Simulation summary

Formula & Method & Electronic part of the relative permittivity (ε_el) & n & Linear birefringence & Optical reflectivity at photon energies below E_g & Electronic polarisability [Å³ per formula unit] \\
\hline
monoclinic Bi5O7I & HSE06 & 5.56 & 2.36 & 0.149 & 0.163 & 35.0 \\